PET-OMAD-S (machine-learned potential) run on Cd2Cu2KCsS4 (Cmm2, orthorhombic) (remark: doubtful: the cell and its end members may not have kept one structure) finished: ΔE_mix vs. Cmme CsCuCdS2 and Cmme KCuCdS2 = 5.108 meV/atom